First-principles data

Formula & Symmetry & System & Functional & Remark & Result \\
\hline
InAs & F-43m, No. 216 & slip by 1/2[1-10] on (111), shuffle set, free-electron concentration of 10×10²⁰ cm⁻³ & LDA on r²SCAN geometries & not checked against measurements & unstable stacking fault energy γ_usf with relaxation only normal to the slip plane 604 mJ/m² \\
GaP & P6₃mc, No. 186 & slip by 1/3[-1-123] on (11-22), interplanar spacing 1.23 Å at the slip plane & r2SCAN & not checked against measurements & unstable stacking fault energy γ_usf with relaxation only normal to the slip plane 2131 mJ/m²; fraction of the full slip at which the generalized stacking fault energy peaks, relaxed only along the normal 0.75; ideal shear strength (atoms relaxed only normal to the slip plane) 20.36 GPa \\
BAs & F-43m & slip by 1/2[1-10] on (110) & r2SCAN & not checked against measurements & unstable stacking fault energy γ_usf with relaxation only normal to the slip plane 3908 mJ/m²; fraction of the full slip at which the generalized stacking fault energy peaks, relaxed only along the normal 0.5; ideal shear strength (atoms relaxed only normal to the slip plane) 39.95 GPa \\
GaAs & P6₃mc, No. 186 & slip by 1/3[2-1-10] on (0001), on the shuffle plane & HSE06 on r²SCAN geometries & not checked against measurements; the cell has little or no gap & unstable SFE with both in-plane and out-of-plane relaxation 1255 mJ/m² \\
NiAl & Pm-3m, No. 221 & slip by [001] on (110), 2% biaxial compressive strain in the plane & LDA on r²SCAN geometries & not checked against measurements & unstable stacking fault energy γ_usf with relaxation only normal to the slip plane 1286 mJ/m² \\
Rh & Fm-3m, No. 225 & slip by 1/2[1-10] on (111) & r2SCAN & not checked against measurements & unstable stacking fault energy γ_usf with relaxation only normal to the slip plane 968 mJ/m²; fraction of the full slip at which the generalized stacking fault energy peaks, relaxed only along the normal 0.5; ideal shear strength (atoms relaxed only normal to the slip plane) 13.37 GPa \\
Re & P6₃/mmc, No. 194 & slip by 1/3[-12-10] on (10-10) & LDA on r²SCAN geometries & not checked against measurements & unstable stacking fault energy γ_usf with relaxation only normal to the slip plane 1041 mJ/m² \\
BN & P6₃mc, No. 186 & slip by 1/3[-12-10] on (10-10), narrowly spaced planes, interplanar spacing 0.73 Å & PBEsol on r²SCAN geometries & not checked against measurements & unstable stacking fault energy γ_usf with relaxation only normal to the slip plane 4701 mJ/m² \\
Cu & Fm-3m, No. 225 & slip by 1/2[1-10] on (111) & RPBE on r²SCAN geometries & not checked against measurements & unstable SFE with both in-plane and out-of-plane relaxation 153 mJ/m² \\
Pt & Fm-3m & slip by 1/2[110] on (001) & PBEsol on r²SCAN geometries & not checked against measurements & unstable stacking fault energy γ_usf with relaxation only normal to the slip plane 632 mJ/m² \\
C & Fd-3m, No. 227 & slip by 1/2[110] on (001), interplanar spacing 0.89 Å at the slip plane & PBEsol on r²SCAN geometries & not checked against measurements & unstable stacking fault energy γ_usf with relaxation only normal to the slip plane 15251 mJ/m² \\
CoAl & Pm-3m & slip by 1/2[1-11] on (110), under 2% compressive biaxial strain in the plane & r2SCAN & not checked against measurements & unstable SFE with both in-plane and out-of-plane relaxation 1516 mJ/m²; normalised shear displacement at the peak of the γ-line, relaxed laterally and along the normal 0.5 \\
GeO₂ & P4₂/mnm, No. 136 & slip by [001] on (110), interplanar spacing 0.70 Å at the slip plane & LDA on r²SCAN geometries & not checked against measurements & unstable stacking fault energy γ_usf with relaxation only normal to the slip plane 2286 mJ/m² \\
SiC & P6₃mc, No. 186 & slip by 1/3[2-1-10] on (0001), 4H, shuffle-set plane & PBEsol on r²SCAN geometries & not checked against measurements & unstable stacking fault energy γ_usf with relaxation only normal to the slip plane 3876 mJ/m² \\
Si & P6₃/mmc, No. 194 & slip by 1/3[-1-123] on (11-22), interplanar spacing 1.23 Å at the slip plane & LDA on r²SCAN geometries & not checked against measurements & unstable stacking fault energy γ_usf with relaxation only normal to the slip plane 2344 mJ/m² \\
Ru & Fm-3m, No. 225 & slip by 1/6[11-2] on (111) & r2SCAN & not checked against measurements & unstable stacking fault energy γ_usf with relaxation only normal to the slip plane 558 mJ/m²; fraction of the full slip at which the generalized stacking fault energy peaks, relaxed only along the normal 0.47; ideal shear strength (atoms relaxed only normal to the slip plane) 12.05 GPa; generalised stacking fault energy at complete slip, with relaxation restricted to the normal direction -610 mJ/m² \\
AlAs & F-43m, No. 216 & slip by 1/2[1-10] on (111), on the shuffle plane & HSE06 on r²SCAN geometries & not checked against measurements & unstable stacking fault energy γ_usf with relaxation only normal to the slip plane 1240 mJ/m² \\
Ta & Im-3m & slip by 1/2[1-11] on (110), under 2% tensile biaxial strain in the plane & RPBE on r²SCAN geometries & not checked against measurements & unstable stacking fault energy γ_usf with relaxation only normal to the slip plane 710 mJ/m² \\
W & Pm-3n, No. 223 & slip by [100] on (001), interplanar spacing 1.26 Å at the slip plane & RPBE on r²SCAN geometries & not checked against measurements & unstable stacking fault energy γ_usf with relaxation only normal to the slip plane 3325 mJ/m² \\
ZnSe & F-43m & slip by 1/2[1-10] on (111), in the shuffle set, with 10×10²⁰ free holes per cm³ & PBEsol on r²SCAN geometries & not checked against measurements & unstable stacking fault energy γ_usf with relaxation only normal to the slip plane 777 mJ/m² \\
GaN & P6₃mc, No. 186 & slip by 1/3[-12-10] on (10-10), narrowly spaced planes, interplanar spacing 0.92 Å & LDA on r²SCAN geometries & not checked against measurements & unstable stacking fault energy γ_usf with relaxation only normal to the slip plane 3180 mJ/m² \\
AlN & P63mc & slip by 1/3[1-100] on (0001), in the glide set, with 10×10²⁰ free holes per cm³ & PBEsol on r²SCAN geometries & not checked against measurements & unstable stacking fault energy γ_usf with relaxation only normal to the slip plane 2036 mJ/m²; generalised stacking fault energy at complete slip, with relaxation restricted to the normal direction 194 mJ/m² \\
TaC & Fm-3m & slip by 1/2[1-10] on (110), under 2% tensile biaxial strain in the plane & PBEsol on r²SCAN geometries & not checked against measurements & unstable stacking fault energy γ_usf with relaxation only normal to the slip plane 1687 mJ/m² \\
InP & F-43m, No. 216 & slip by 1/2[1-10] on (111), shuffle-set slip, ε_zz = −3% (z along the slip-plane normal), with the work term for the corresponding constant stress & r2SCAN & not checked against measurements & unstable stacking fault energy γ_usf with relaxation only normal to the slip plane 1008 mJ/m²; fraction of the full slip at which the generalized stacking fault energy peaks, relaxed only along the normal 0.5; ideal shear strength (atoms relaxed only normal to the slip plane) 8.22 GPa \\
NbP & I4₁md, No. 109 & slip by [1-10] on (001), interplanar spacing 1.91 Å at the slip plane & RPBE on r²SCAN geometries & not checked against measurements & unstable stacking fault energy γ_usf with relaxation only normal to the slip plane 1483 mJ/m² \\
NiSi₂ & Fm-3m, No. 225 & slip by 1/2[1-10] on (111), slip between atomic layers 1.56 Å apart, 3% tension along the plane normal, energies as enthalpies at fixed normal stress & RPBE on r²SCAN geometries & not checked against measurements & unstable stacking fault energy γ_usf with relaxation only normal to the slip plane 529 mJ/m² \\
ZnTe & F-43m, No. 216 & slip by 1/6[11-2] on (111), slip between the narrowly spaced planes (glide set), biaxial in-plane strain of −2% & HSE06 on r²SCAN geometries & not checked against measurements & unstable stacking fault energy γ_usf with relaxation only normal to the slip plane 667 mJ/m²; generalised stacking fault energy at complete slip, with relaxation restricted to the normal direction 15.5 mJ/m² \\
InSb & F-43m, No. 216 & slip by 1/2[1-10] on (111), shuffle-type slip, interplanar direction extended by 3%, energy counted with the work against the fixed normal stress & HSE06 on r²SCAN geometries & not checked against measurements; the cell has little or no gap & unstable stacking fault energy γ_usf with relaxation only normal to the slip plane 791 mJ/m² \\
WSi₂ & I4/mmm, No. 139 & slip by 1/2[1-11] on (110), slip between atomic layers 2.20 Å apart, 3% compression along the plane normal, energies as enthalpies at fixed normal stress & RPBE on r²SCAN geometries & not checked against measurements & unstable stacking fault energy γ_usf with relaxation only normal to the slip plane 2486 mJ/m² \\
PtSi & Pnma, No. 62 & slip by [010] on (101), cut between planes with d = 1.53 Å, axes chosen so that c > a > b & RPBE on r²SCAN geometries & not checked against measurements & unstable SFE with both in-plane and out-of-plane relaxation 532 mJ/m² \\
Nb & Im-3m, No. 229 & slip by [001] on (100) & RPBE on r²SCAN geometries & not checked against measurements & unstable stacking fault energy γ_usf with relaxation only normal to the slip plane 1919 mJ/m² \\
Mg & P6₃/mmc, No. 194 & slip by 1/3[1-100] on (0001) & PBEsol on r²SCAN geometries & not checked against measurements & unstable stacking fault energy γ_usf with relaxation only normal to the slip plane 95.3 mJ/m²; generalised stacking fault energy at complete slip, with relaxation restricted to the normal direction 36.6 mJ/m² \\